Relaxed structures from a DFT study of a Si vacancy near the interface of HfO2/SiO2 on Si(110)

They can include metastable forms and reference structures, such as a clean host or a free molecule. Learned potentials proposed many of the starting structures, and made any amorphous part.

A periodic cell (H8Hf68O260Si243, charge -1, net moment 1 μB), relaxed in HSE06:
579
Lattice="10.8885 11.549 0 -10.8885 11.549 0 -0.6497 0.8591 35.8661" pbc="T T T"
Si 2.366 5.87 0.192
Si 2.362 17.408 0.209
Si -2.912 6.012 0.284
Si 1.135 7.92 0.337
Si -4.226 7.983 0.284
Si 6.683 7.976 0.265
Si -8.374 9.865 0.266
Si 2.509 9.866 0.254
Si 7.872 10.042 0.326
Si -2.897 17.548 0.311
Si 1.143 19.461 0.347
Si -3.03 10.043 0.359
Si -4.158 15.516 0.376
Si 6.723 15.518 0.354
Si 1.081 3.953 0.543
Si -4.429 11.935 0.548
Si 6.466 11.933 0.513
Si -2.818 13.6 0.541
Si 8.075 13.604 0.486
Si -8.33 13.694 0.469
Si 2.551 13.691 0.473
Si -9.686 11.782 0.554
Si 1.199 11.778 0.573
Si 1.07 15.495 0.562
Si 3.89 5.975 2.092
Si 3.878 17.521 2.115
Si -5.633 7.916 2.206
Si 5.271 7.915 2.184
Si 3.847 9.803 2.224
Si -1.596 5.986 2.276
Si -0.215 7.926 2.293
Si -7.05 9.807 2.253
Si -1.605 9.862 2.286
Si -5.577 15.625 2.286
Si 5.306 15.628 2.279
Si -1.587 17.539 2.3
Si -0.204 19.477 2.31
Si -1.595 21.413 2.256
Si -0.156 0.18 2.439
Si -1.483 2.108 2.377
Si -0.231 4.067 2.441
Si -5.755 11.763 2.423
Si 5.138 11.761 2.384
Si -7 13.737 2.388
Si -1.491 13.651 2.442
Si 3.888 13.734 2.382
Si -0.162 11.725 2.463
Si -0.237 15.611 2.466
Si 2.548 6.001 4.117
Si 2.533 17.549 4.145
Si -2.931 6.003 4.209
Si -4.318 7.9 4.177
Si 1.136 7.9 4.216
Si 6.578 7.907 4.161
Si -8.373 9.805 4.227
Si -2.945 9.818 4.226
Si 2.519 9.799 4.197
Si 7.954 9.82 4.19
Si 6.595 11.744 4.216
Si 7.931 13.682 4.19
Si -4.266 15.634 4.234
Si 6.605 15.634 4.231
Si -2.923 17.56 4.226
Si 1.16 4.107 4.306
Si -9.69 11.749 4.3
Si -4.3 11.741 4.267
Si 1.2 11.74 4.32
Si -8.394 13.722 4.275
Si -2.953 13.674 4.275
Si 2.491 13.718 4.273
Si 1.153 15.646 4.328
Si 1.134 19.453 4.251
Si -1.583 2.155 6.09
Si -1.598 6.002 6.148
Si 3.878 5.996 6.089
Si -5.659 7.899 6.11
Si 5.244 7.905 6.096
Si 3.889 9.821 6.117
Si 5.22 11.763 6.11
Si 10.66 11.762 6.138
Si -5.641 15.627 6.135
Si 5.221 15.638 6.144
Si 3.847 17.547 6.128
Si -1.581 21.375 6.126
Si -0.222 4.087 6.209
Si -0.212 7.9 6.153
Si -7.002 9.815 6.154
Si -1.591 9.819 6.164
Si -0.222 11.748 6.176
Si -5.663 11.754 6.173
Si -6.991 13.704 6.158
Si -1.584 13.679 6.2
Si 3.881 13.703 6.158
Si -0.232 15.625 6.236
Si -1.584 17.55 6.162
Si -0.203 19.456 6.201
Si 1.174 7.909 8.05
Si 6.572 7.912 8.029
Si 2.525 9.82 8.047
Si 7.917 9.846 8.029
Si -9.68 11.757 7.972
Si 1.182 11.753 8.037
Si 6.564 11.78 8.015
Si 7.911 13.724 7.971
Si 1.175 4.075 8.116
Si -2.971 6.017 8.063
Si 2.543 5.983 8.055
Si -4.372 7.914 8.067
Si -8.361 9.825 8.087
Si -2.98 9.819 8.088
Si -4.343 11.748 8.115
Si -8.359 13.697 8.062
Si -2.958 13.674 8.129
Si 2.509 13.708 8.072
Si -4.306 15.607 8.072
Si 6.547 15.648 8.086
Si -2.952 17.542 8.067
Si 2.51 17.532 8.113
Si 1.156 19.468 8.143
Si 1.142 15.615 8.151
Si -1.503 2.148 9.763
Si -0.183 23.317 9.791
Si -1.509 6.021 9.902
Si -0.223 11.735 9.886
Si 5.143 11.768 9.887
Si -1.518 17.56 9.929
Si -1.597 21.452 9.917
Si -0.199 4.095 10.03
Si 3.892 5.963 10.019
Si -5.769 7.917 9.989
Si -0.168 7.939 9.975
Si 5.242 7.908 9.967
Si -1.581 9.83 9.986
Si 3.855 9.815 9.997
Si -5.732 11.737 10.034
Si -7.085 13.681 10.042
Si -1.534 13.668 10.023
Si 3.823 13.719 10.018
Si -5.663 15.567 9.995
Si -0.247 19.522 10.049
Si -7.162 9.84 10.138
Si -0.216 15.623 10.089
Si 5.242 15.613 10.077
Si 3.771 17.526 10.137
Si 6.771 7.995 11.747
Si 6.592 11.788 11.669
Si 8.162 13.498 11.69
Si -2.829 5.995 11.796
Si -4.241 7.863 11.754
Si 1.108 11.736 11.768
Si 6.908 15.521 11.819
Si -4.097 15.565 11.765
Si -2.892 17.551 11.777
Si 1.235 7.896 11.878
Si -2.929 9.817 11.932
Si 8.138 10.036 11.949
Si -10.012 11.849 11.854
Si -4.301 11.766 11.894
Si -8.613 13.736 11.876
Si 2.352 13.727 11.889
Si 2.538 5.971 11.977
Si 2.537 9.865 11.982
Si -2.841 13.597 11.976
Si 1.005 4.118 12.093
Si -8.665 9.89 12.095
Si 0.981 15.622 12.146
Si 2.304 17.628 12.117
Si 0.787 19.542 12.191
Si 9.59 11.939 12.841
Si -5.547 15.651 13.51
Si 5.366 15.654 13.496
Si -5.579 8.002 13.623
Si 5.456 8.02 13.642
Si -5.851 11.968 13.63
Si 5.252 12.004 13.56
Si -7.112 13.922 13.599
Si 3.868 13.867 13.613
Si -6.919 9.894 13.712
Si 4.187 9.95 13.726
Si -0.175 11.643 13.696
Si -1.625 5.947 13.797
Si 4.092 6.04 13.784
Si -0.105 7.759 13.768
Si -1.462 9.636 13.811
Si 3.997 17.549 13.785
Si -1.89 17.322 13.864
Si -0.372 3.991 14.144
Si -1.695 13.397 14.088
Si -0.481 15.477 14.131
Si -0.734 19.307 14.246
Si -1.021 1.709 14.685
O 1.171 11.736 14.695
H 6.097 12.196 14.756
H -2.596 6.169 14.906
O 6.459 8.289 14.922
O -4.58 8.354 14.88
H -5.187 12.161 14.923
H -3.002 17.234 14.856
O -1.85 20.264 15.03
O 3.328 14.315 15.142
O -7.637 14.394 15.125
O 0.817 7.857 15.161
O -5.271 15.499 15.178
O 5.643 15.543 15.167
O 3.548 5.534 15.296
O -2.178 9.298 15.269
O -7.032 9.54 15.341
O 3.504 17.015 15.299
O 0.467 1.34 15.355
O 3.985 9.805 15.368
O -2.684 12.993 15.371
O 0.489 19.257 15.374
O 0.391 4.41 15.594
O 0.246 15.759 15.618
O 8.606 13.084 15.738
O 0.435 21.855 15.71
Si 7.603 9.036 15.77
O 7.427 10.663 15.849
Si -6.785 15.619 15.834
Si 4.133 15.583 15.833
Si -3.671 9.205 15.888
O -4.068 10.766 16.106
Si -9.829 11.702 16.24
Si 1.215 11.495 16.276
O -8.224 11.516 16.369
O 0.394 10.124 16.538
Si 0.689 20.433 16.45
Si 0.955 8.601 16.572
Si -3.288 12.105 16.602
Si -7.591 10.053 16.741
Si 7.833 12.003 16.683
Si 3.488 9.931 16.866
O 2.675 11.334 16.937
O 0.507 12.719 16.992
Si 0.003 4.4 17.144
O 2.484 8.672 17.097
O 2.148 20.515 17.134
Si -0.038 16.076 17.16
O -3.778 8.443 17.297
O -3.495 20.031 17.278
O -1.406 5.176 17.398
O -6.838 15.484 17.429
O 4.101 15.459 17.426
O -1.324 17.05 17.376
O 6.614 12.709 17.541
O -4.357 12.941 17.513
O -2.098 11.631 17.599
O -0.21 2.898 17.718
O 0.085 7.889 17.703
O -0.332 20.292 17.686
O 8.882 11.524 17.801
O -10.265 11.937 17.778
O 1.218 16.785 17.906
O -6.589 10.087 18.013
O -0.421 14.77 18.034
O 1.123 5.12 18.06
O 4.563 9.939 18.083
Si 0.486 13.496 18.381
Si 0.548 1.783 18.572
O -3.781 5.817 18.62
O -3.731 17.488 18.583
Si -2.193 5.664 18.691
Si -2.146 17.363 18.709
O 1.936 13.877 19.005
O -1.861 7.258 19.09
Hf -3.997 7.892 19.134
Si -4.337 13.342 19.087
Si 6.546 13.263 19.088
O -8.878 13.78 19.104
Hf -3.961 19.524 19.102
Si -0.36 7.921 19.233
O -1.808 18.924 19.2
Si -0.394 19.758 19.185
O -3.563 14.72 19.289
O 7.307 14.656 19.281
Hf -7.185 15.228 19.345
Hf 3.667 15.264 19.324
Hf -1.721 11.092 19.434
Si 1.359 17.258 19.474
O 4.831 7.907 19.611
O -6.07 8.02 19.607
Si 4.259 9.471 19.627
Si -6.671 9.59 19.572
O -0.09 12.557 19.604
O 0.779 18.769 19.625
Si 1.269 5.45 19.653
Hf 9.222 11.193 19.658
O 5.027 13.56 19.704
O -3.132 9.589 19.807
O -5.835 13.588 19.76
O 2.937 17.21 19.782
O 2.85 5.529 19.896
O -0.475 9.376 19.931
O 7.754 9.63 19.916
O -3.545 12.172 19.931
O -0.194 1.266 19.952
O 0.57 6.873 20.032
O -1.858 4.916 20.089
O 2.762 9.772 20.093
O 7.301 12.155 20.058
O -1.872 16.548 20.073
O -8.129 9.849 20.182
O -0.485 21.04 20.171
O 0.604 16.24 20.446
O -5.816 16.346 20.425
O 0.6 4.249 20.504
O 5.038 16.286 20.493
O -5.613 10.284 20.567
Hf -3.875 4.503 20.686
O 5.241 10.103 20.744
Hf -3.85 16.102 20.674
O -4.198 6.689 20.967
Hf 1.651 12.954 21.034
O -4.155 18.275 20.974
O 3.016 14.477 21.102
Hf -9.241 13.095 21.2
O -7.802 14.527 21.186
Hf 4.488 18.199 21.349
Hf 4.512 6.625 21.361
Hf -3.944 10.771 21.523
O -1.811 11.267 21.475
Hf 6.922 10.707 21.627
O 9.019 11.252 21.68
O 3.22 11.997 21.755
Hf -0.783 4.587 21.939
O 0.758 11.164 21.94
O -7.69 12.06 21.908
Hf 4.619 13.632 21.935
Hf -0.753 16.388 21.93
O 3.104 7.941 21.982
Hf -6.236 13.636 22.02
O -4.46 14.62 22.03
O 6.423 14.58 22.045
O 3.109 19.519 22.013
O -1.337 7.471 22.081
Hf 2.515 9.964 22.108
O -10.131 11.248 22.077
O -1.292 18.858 22.132
Hf -0.876 9.44 22.211
Hf -8.385 10.022 22.17
Hf -0.894 20.917 22.325
O -2.792 5.02 22.484
O -3.106 9.208 22.529
O -2.826 16.567 22.512
O -5.172 11.967 22.627
O 5.685 12 22.631
O -3.038 20.684 22.624
O -1.452 2.836 22.744
O -1.346 14.545 22.685
O 3.44 5.568 22.774
Hf -3.144 7.113 22.768
O 1.063 13.658 22.781
O 3.468 17.138 22.775
Hf -3.17 18.625 22.812
O 1.021 2.237 22.925
O 0.972 8.767 22.932
O 0.519 5.546 22.957
O 0.63 17.086 23.047
O 0.976 20.325 22.977
O -5.256 7.41 23.067
O 5.617 7.389 23.077
Hf -0.738 12.462 23.194
Hf 10.166 12.406 23.305
Hf 1.805 6.957 23.419
Hf 1.852 18.541 23.473
O 3.8 10 23.741
O 3.781 14.431 23.684
Hf -3.245 14.532 23.709
O -7.043 10 23.76
O -2.616 12.625 23.791
O -7.09 14.437 23.758
Hf 7.574 14.407 23.77
O -1.109 10.516 23.863
O 8.262 12.496 23.989
O -1.05 22.016 23.967
O 6.008 16.207 24.444
O -4.881 16.253 24.439
Hf -6.848 16.387 24.52
Hf 4.044 16.366 24.506
Hf -5.946 8.477 24.61
Hf 4.896 8.474 24.609
O 6.298 10.116 24.612
Hf -5.855 11.664 24.587
Hf 4.963 11.659 24.563
O -2.546 6.719 24.728
O -4.546 10.103 24.657
Hf 1.92 13.844 24.701
O 3.348 7.103 24.81
O -4.798 13.423 24.772
O 6.048 13.4 24.82
Hf -8.922 13.831 24.793
O -2.525 18.227 24.754
O 3.392 18.655 24.842
O 0.193 12.721 24.98
O -10.629 12.664 25.058
O 3.125 12.326 25.233
O 2.117 4.271 25.275
O 0.71 6.762 25.346
O -7.691 12.298 25.29
O 2.128 15.815 25.26
Hf -2.572 10.468 25.43
Hf 8.29 10.543 25.446
O 0.734 18.364 25.384
O -2.911 15.08 25.642
O -2.93 3.491 25.655
Hf -3.719 5.425 26.004
O -4.991 7.067 26.001
O -1.116 9.179 25.975
Hf -3.724 16.992 26.02
O -5.009 18.638 25.99
O -1.245 20.698 26.028
Hf -1.062 7.294 26.089
Hf -1.068 18.838 26.132
O -1.996 12.003 26.435
O 8.956 11.994 26.526
O 3.917 5.407 26.649
O -6.332 9.229 26.598
O 4.501 9.215 26.574
O -5.543 11.801 26.649
O 5.214 11.789 26.624
Hf -4.408 13.885 26.718
O 3.922 16.95 26.651
Hf 1.777 5.657 26.806
Hf 6.443 13.878 26.757
Hf 1.784 17.214 26.799
O -9.232 13.589 26.921
O 1.601 13.6 26.865
Hf -0.09 12.077 27.02
O -3.463 9.771 27.101
O 7.343 9.898 27.107
Hf -10.936 12.059 27.09
O -6.449 14.096 27.204
O 4.417 14.103 27.22
O -2.268 6.099 27.299
O -2.295 17.676 27.345
O -9.111 10.818 27.405
O 1.726 10.838 27.352
Hf -7.583 12.33 27.432
Hf 3.239 12.352 27.398
O -4.64 15.814 27.394
O 6.252 15.807 27.413
Hf -6.408 7.335 27.452
Hf 4.463 7.328 27.45
O 0.179 4.658 27.588
O 2.45 7.535 27.596
O 0.159 16.23 27.568
O 2.47 19.08 27.611
Hf -5.114 10.186 27.922
Hf 5.677 10.21 27.913
O -0.12 7.405 27.966
O -0.109 18.957 28.004
Hf 1.111 9.035 28.248
Hf 1.144 20.571 28.29
O -0.428 13.312 28.449
Hf -6.449 15.72 28.425
Hf 4.413 15.74 28.423
O -0.378 1.762 28.512
O 2.498 4.544 28.478
O -0.494 10.462 28.474
O 6.837 13.096 28.497
O -4.03 13.244 28.521
O 2.471 16.094 28.472
O -0.46 21.991 28.51
Hf 1.081 3.043 28.735
Hf 1.035 14.598 28.686
O -5.538 8.5 28.946
O 5.315 8.505 28.93
Hf -1.099 5.668 28.977
O -6.541 11.427 29.025
O 4.259 11.432 29.008
Hf -1.108 17.223 28.997
O -5.958 17.607 29.02
O 4.917 17.614 29.026
O -8.218 13.361 29.288
O 2.615 13.375 29.259
O -2.849 11.31 29.623
O -2.623 4.629 29.724
O 8.096 11.283 29.733
O -2.628 16.172 29.741
Si -1.387 10.651 29.823
Si -1.321 22.196 29.88
Si -3.556 12.73 29.959
Si 7.317 12.677 29.971
O 0.209 4.352 30.146
O 1.726 8.95 30.056
O 0.198 15.876 30.139
O 1.769 20.492 30.091
O -1.705 9.188 30.327
O -6.191 14.84 30.329
O 4.678 14.833 30.317
O -1.578 20.736 30.42
O -1.155 6.763 30.626
Hf -5.533 7.222 30.643
Hf 5.36 7.227 30.626
Hf -6.753 12.676 30.609
Hf 4.088 12.686 30.585
O -2.522 13.745 30.642
O 8.309 13.751 30.622
O -1.167 18.288 30.66
O -0.503 11.496 30.871
O 6.016 12.432 30.888
O -4.827 12.47 30.912
O -0.397 23.054 30.881
O -3.67 7.542 31.042
O -3.665 19.157 30.99
Si -2.727 3.749 31.065
Si -2.707 15.294 31.083
Si -2.112 7.912 31.2
Si -2.103 19.46 31.226
O -6.888 8.393 31.412
O 3.97 8.377 31.363
Si 2.379 8.483 31.481
Si 2.407 20.036 31.522
O 0.437 2.335 31.659
Si 0.047 3.912 31.716
O 0.408 13.86 31.667
Si 0.053 15.445 31.716
Si -5.686 15.594 31.726
Si 5.178 15.594 31.715
O -6.029 17.144 31.702
O 4.814 17.138 31.695
O 1.762 7.051 31.913
O -4.091 15.439 31.892
O 6.777 15.463 31.87
O 1.795 18.599 31.943
O -1.509 4.085 32.102
O 3.267 11.793 32.125
Si -0.256 12.445 32.139
Si -11.082 12.46 32.148
O -1.494 15.645 32.12
O -7.565 11.772 32.15
O 1.99 9.521 32.64
O 1.083 4.679 32.683
O -1.899 8.344 32.743
O 1.102 16.215 32.669
O 1.995 21.078 32.67
O -6.462 14.667 32.83
O 4.407 14.664 32.818
O -1.95 19.841 32.789
O 9.292 12.649 32.921
O -1.637 12.652 32.948
Si 2.257 11.03 33.135
O -9.996 11.818 33.138
O 0.829 11.77 33.106
Si 1.259 6.218 33.192
Si -8.589 11.034 33.162
Si 1.277 17.748 33.203
O -0.214 6.631 33.679
O -0.196 18.168 33.68
Si -1.341 7.693 34.089
Si -1.334 19.207 34.116
Si 4.322 14.619 34.449
O 2.242 6.445 34.479
Si -1.961 12.698 34.523
Si 8.935 12.702 34.49
Si -6.551 14.625 34.461
O 2.248 17.963 34.502
O -8.143 10.925 34.726
O 2.711 10.934 34.698
O -2.519 6.918 34.875
H 5.139 8.793 34.935
O -2.754 11.335 34.918
O 8.143 11.338 34.88
O -2.772 14.04 34.947
O 8.104 14.042 34.884
O -8.095 14.638 34.933
O 2.78 14.624 34.932
O -2.48 18.41 34.924
H -5.774 8.818 34.957
O -0.663 8.84 35.004
O -5.881 13.256 35.022
O 5.005 13.25 34.991
O -5.79 15.973 34.962
O 5.077 15.969 34.953
O -0.661 20.369 35.019
O -0.547 1.264 35.233
O -0.54 12.793 35.241
H -0.51 4.638 35.27
H -0.523 16.187 35.289
